Simulation summary

GGA-PBEsol predicts that orthorhombic Sn2Ni2CuAu3 [No. 38] (-1.2% strain applied along the [100] axis) has a cell volume per atom of 16.3 Å³/atom.

GGA-PBEsol gives a sheet of Sb2SeTe2 a lattice parameter along the a axis of 4.157 Å, an average nearest-neighbor distance ⟨dNN⟩ of 2.936 Å, a height difference Δz between the highest and lowest atoms of 7.225 Å, a distance from selenium to the closest atom in its first coordination shell of 2.803 Å and a longest Se–neighbour distance in the first coordination sphere of 2.803 Å.

MACE-MPA-0 (machine-learned potential) predicts that Y3LuO6 [R3] has a bulk elastic modulus of 140 GPa.

GW (G₀W₀@PBE) predicts that GeSi3O8 [C2] (at 16 GPa) has a calculated minimum vertical band gap of 7.689 eV.

GGA-PBEsol gives a sheet of GeSb2Se2Te2 (+3.6% in-plane biaxial strain) a ΔE vs. the undeformed cell of 17.27 meV/atom and a mean normal membrane stress (tension positive) of 3.687 N/m.

MACE-MPA-0 (machine-learned potential) gives cubic Al4FeHgSe8 [No. 216] (remark: without LO-TO splitting) a highest phonon wavenumber at q = 0 (without LO–TO splitting) of 327 cm-1.

GFN1-xTB (tight binding) predicts that orthorhombic Al4GaP3As2 [No. 44] ((001) plane strained biaxially by +1%) has a ΔE vs. the undeformed cell of 1.266 meV/atom and a mean biaxial stress (tension positive) of 0.922 GPa.

MACE-MPA-0 (machine-learned potential) predicts that orthorhombic NbPb2AlO6 [No. 25] (remark: without LO-TO splitting) has a highest phonon wavenumber at q = 0 (without LO–TO splitting) of 651 cm-1.